| crystal | symmetry | case | theory | result |
|---|---|---|---|---|
| Sn3Si | P-4m2 | biaxial ε_∥ = -4.5%, (100) plane | GFN1-xTB (tight binding) | E_strain 27.62 meV atom⁻¹; mean biaxial stress (tension positive) -2.819 GPa |
| RuNiSn8 | I-4c2 | - | rev-vdW-DF2 | V/N 23.1 Å^3/atom |